Calculated properties

We ran r2SCAN meta-GGA on Ga3PAsSb in Imm2 and found that its calculated band gap is 0.66 eV.

When ZrSiC2 in R3m is calculated with rev-vdW-DF2, the calculated band gap is 0.76 eV.

When Sr2AlFeO6 in Fm-3m is calculated with TPSS (remark: not the ground state), the calculated band gap is 0.00 eV.

When Mn5Fe3 in R32 is calculated with PBEsol+DMFT, the calculated band gap is 0.00 eV.

When chalcopyrite silver selenogallate (+2.4% axial strain in the [110] direction) is calculated with DD-r2SCANH, the calculated band gap is 1.56 eV. Experiment gives unstrained AgGaSe2 (I-42d) a band gap of 1.83 eV.

We ran HSE06 hybrid DFT on Rb2PdCuCl6 in Fm-3m and found that its calculated band gap is 0.00 eV.

When AlAu in P-3m1 (4 + 4 superlattice) is calculated with WC, the calculated band gap is 0.00 eV. Measurements on AlAu (monoclinic B31, P21/m) find a band gap of 0 eV (metallic, no gap).

When Zr3NiAuCuAl3 in P-6 is calculated with HSE06 hybrid DFT, the calculated band gap is 0.00 eV.

When K2CaH3F in Immm is calculated with HSE06 hybrid DFT, the calculated band gap is 4.43 eV.

When YTi2Mn3 in P4/mmm is calculated with DFT (PBEsol), the calculated band gap is 0.00 eV.

When RbKNa2S2 in P4mm is calculated with ωB97X, the calculated band gap is 7.91 eV.

We ran DD-RSH-CAM on Hf2ZrS2Se4 in C2/m and found that its calculated band gap is 1.35 eV.

When GaB4N3P2 in Imm2 is calculated with PBE0, the calculated band gap is 2.52 eV.

When LuHBrI in P6_3mc is calculated with DD-PBE0, the calculated band gap is 4.60 eV.

We ran HSE06 hybrid DFT on Ta2Si (ditantalum silicide) in I4/mcm (+3% biaxial strain parallel to (001), zero out-of-plane strain) and found that its calculated band gap is 0.00 eV. In the lab, unstrained Ta2Si (I4/mcm) shows a band gap of 0 eV (metallic, no gap).

When ordered SnS0.25Te0.75 in R-3m (using the Pb4STe3 cell parameters) is calculated with MGGAC, the calculated band gap is 0.34 eV.